Calculated properties

With LAK on r2SCAN geometries, we obtain for a Ga atom (bonded to 4 O at 1.83 to 1.91 Å) in low-density non-crystalline InGaZnO$_{4}$ (mass density 4.75 g/cm³) (undefected host, quenched structure no. 4) (remark: such values missed their lab check; a learned potential made the glass; the sign means little, as η is near 1) a NQCC C_Q for Ga-71 of -15.6 MHz.